RPA@r2SCAN gives TiMo5 (Cmmm) a formation energy of -0.12 eV per atom.
HSE06 gives HfTiAu2 (P4mm, no. 99) (at 10 GPa) a calculated band gap of 0.00 eV.
r2SCAN predicts that PdPt3Zn4 (P4/mmm, no. 123) has a formation energy of -0.62 eV per atom.
PET-OMat-S (machine-learned potential) gives Y6Al2CrN3 (C2/m) (remark: not the ground state) a formation energy of -0.81 eV per atom.
PBEsol gives Cs2POF5 (I4mm, no. 107) (remark: doubtful: two programs disagree under PBEsol) a formation energy of -2.70 eV per atom.
In experiments on unstrained GeO2 (rutile, P42/mnm), the optical gap is 5.35 eV (direct-allowed transition). LDA gives rutile GeO2 (P42/mnm) (-1% biaxial strain in the (110) plane) a calculated smallest direct gap of 1.533 eV.
HSE06 gives Zn2In3GaO8 (R-3m, no. 166) a calculated band gap of 3.12 eV.
r2SCAN+D3(BJ) predicts that γ-GaSe (+2% uniaxial strain along [1-100], other dimensions held) has a lowest optical phonon at the zone centre (negative if imaginary) of 58.94 cm⁻¹.